the trigonal BaMg2As2(10-11)/tetragonal ZrO2(100) interface was studied in r²SCAN+rVV10 with HSE06 band edges, where its valence band offset of BaMg2As2 with respect to ZrO2 equals 3.52 eV and its conduction band offset of BaMg2As2 with respect to ZrO2 equals -0.60 eV.
Within r²SCAN+rVV10 with HSE06 band edges, the cubic Dy2O3(110)/rhombohedral RbDyS2(11-20) interface (remark: 4f levels left out) is found to have a valence band offset of Dy2O3 with respect to RbDyS2 of -1.44 eV and a conduction band offset of Dy2O3 with respect to RbDyS2 of 0.91 eV.
P-3m1 Rb2PtC2(10-10) on P21/m HfSe3(001) was studied in r²SCAN+rVV10 with HSE06 band edges, where its valence band offset of Rb2PtC2 with respect to HfSe3 equals 1.14 eV and its conduction band offset of Rb2PtC2 with respect to HfSe3 equals 1.80 eV.
Within r²SCAN+rVV10 with HSE06 band edges, P63/mmc WS2(0001) on R-3 ZnPdF6(01-12) is found to have a valence band offset of WS2 with respect to ZnPdF6 of 3.35 eV and a conduction band offset of WS2 with respect to ZnPdF6 of 0.96 eV.
Within HSE06, the tetragonal CuInSe2(110)/tetragonal CuInS2(110) interface is found to have a valence band offset of CuInSe2 with respect to CuInS2 of 0.29 eV. Measurements on the interface of CuInS2 with CuInSe2 (chalcopyrite) find a valence band offset of 0.87 eV (in size, XPS).
Within r²SCAN+rVV10 with HSE06 band edges, the tetragonal Sr4As2O(001)/rhombohedral Ga2O3(10-11) interface is found to have a valence band offset of Sr4As2O with respect to Ga2O3 of 3.68 eV and a conduction band offset of Sr4As2O with respect to Ga2O3 of 0.79 eV.
Within r²SCAN+rVV10 with HSE06 band edges, the rhombohedral NaYS2(0001)/monoclinic Ta2O5(110) interface is found to have a valence band offset of NaYS2 with respect to Ta2O5 of 1.61 eV and a conduction band offset of NaYS2 with respect to Ta2O5 of 0.10 eV.
Within r²SCAN+rVV10 with HSE06 band edges, the tetragonal CuAlTe2(001)/cubic InP(100) interface, lattice match 2 (remark: not checked against measurements) is found to have a valence band offset of CuAlTe2 with respect to InP of 0.72 eV and a conduction band offset of CuAlTe2 with respect to InP of 1.45 eV.